Simulation summary

At the r2SCAN+rVV10 level, the Ag(111)–Ti-terminated Ti2AlC(0001) interface shows a work of separation of 3.39 J/m², a work of adhesion (at most twice the metal's surface energy) of 2.48 J/m², a contact angle of 0 degrees and a spacing of 2.42 Å.